Crystal; Space group; Functional; Remark; ΔH_mix relative to HfW₂TiO₈ (Pmmm) and HfMo₂TiO₈ (Pmmm) [meV atom⁻¹]
HfMoO₈TiW; #47; MS2; doubtful: it includes the strain energy of another functional's geometry; -8.906